vdW-DF-C09 predicts that TiN (titanium(III) nitride) in P63/mmc (remark: doubtful) has a mean Fermi velocity of 3.694 10⁵ m/s.
LDA predicts that δ′-niobium(III) nitride has an energy of formation of -1.4 eV/atom. In experiments on NbN (hexagonal), the formation enthalpy is -56.8 kcal/mol.
PBEsol+D3(BJ) gives 4H-carborundum (-1.6% biaxial strain in the (0001) plane) an energy relative to the unstrained cell of 10.33 meV/atom and a mean in-plane stress, positive in tension of -10.39 GPa.
PBEsol predicts that a 2D sheet of InSbS3 (on the lattice of BiSbS3) has a mean distance to the nearest neighbour of 2.500 Å, a height between the outermost atoms of 6.452 Å and a mean distance from the In site to its 3 nearest neighbours of 2.475 Å.
r2SCAN gives HfZrSe4 in P-4m2 a volume of 24 Å³/atom.
r2SCAN predicts that Ta2IrAl intermetallic in Pmmm (remark: doubtful: it includes the strain energy of another functional's geometry) has an energy of formation of -0.5 eV/atom.
PET-OMat-S (machine-learned potential) predicts that RuNiPt2 intermetallic in P4/mmm has a shear modulus (Hill average) of 98.12 GPa, a Young's modulus (Hill average) of 258.9 GPa, an elastic constant C11 of 328.1 GPa, an elastic constant C12 of 204.2 GPa, an elastic constant C13 of 185.9 GPa and an elastic constant C33 of 344.5 GPa.
LAK predicts that a 2D sheet of WSSe (remark: doubtful) has a hole mass (harmonic mean over directions) of 2.591 m_e.
LDA predicts that B20 nickel monosilicide has a density of states within about 0.2 eV of the Fermi level of 0.321 states/eV per atom.
LDA predicts that the zinc gallium indium oxide Zn2GaIn3O8 in R-3m (+1.2% biaxial strain in the (0001) plane) has a theoretical band gap of 1.2 eV.
LDA gives the tantalum niobium antimonide TaNbSb2 in Imm2 a density of states at the Fermi level of 0.117 states/eV per atom.
HSE06@PBE predicts that WO3 (tungstia) in P-421m (at 8 GPa) has a theoretical smallest direct gap of 2.718 eV. Experimentally, WO3 (P21/c) at ambient pressure has a smallest direct gap of 3.5 eV (direct optical gap, photoelectrochemical).